alpha-cristobalite-like CO2, under uniaxial strain of +0.5% in the [001] direction by PET-OMAD-S+D3(BJ) (machine-learned potential) => total energy per atom referenced to zero strain 0.113 meV/atom, uniaxial stress (+ tensile, − compressive) 0.974 GPa
cesium manganese nickel iodide Cs2MnNiI6 in P-3m1, under uniaxial strain of -3.6% in the [1-100] direction by PET-OMat-S (machine-learned potential) => total energy per atom referenced to zero strain 2.258 meV/atom, uniaxial stress (+ tensile, − compressive) -0.574 GPa
As2Ga2InP in P3m1, under uniaxial strain of +2% in the [11-20] direction by GFN1-xTB (tight binding) => total energy per atom referenced to zero strain 2.103 meV/atom, uniaxial stress (+ tensile, − compressive) 1.390 GPa
GeO4Sn in Cmmm, biaxially strained by +2% in the (001) plane, cell otherwise fixed by CHGNet 0.3.0 (machine-learned potential) => total energy per atom referenced to zero strain 9.471 meV/atom, mean in-plane stress σ∥ (positive = tensile) 6.236 GPa